Computed values

At the r2SCAN+U level, Ca5V3O13 [P-1] shows a density ρ of 3.32 g cm⁻³ and an energy relative to competing phases of -12 meV/atom.
At the r2SCAN+rVV10 level, Pt3In2P2 [R-3m] shows a density ρ of 11.47 g cm⁻³, an energy relative to competing phases of 250 meV/atom, a cohesive energy (E_coh) of 4.83 eV atom⁻¹ and a N(E_F) of 0.22 per eV per atom.
At the r²SCAN level, Hf₃NbCo₈ [R3m, rhombohedral] shows a density ρ of 11.31 g cm⁻³, an energy relative to competing phases of 46 meV/atom, a cohesive energy (E_coh) of 5.48 eV atom⁻¹ and a N(E_F) of 0.66 per eV per atom.
According to r²SCAN, moganite (silicon dioxide) [C2/c, monoclinic] has a density ρ of 2.63 g cm⁻³, an energy relative to competing phases of -388 meV/atom and a cohesive energy (E_coh) of 6.47 eV atom⁻¹. When SiO2 (hexagonal) is measured, the density is 2650 kg/m³ (298 K). When SiO2 (phase not stated) is measured, the cohesive energy is 6.41 eV per atom.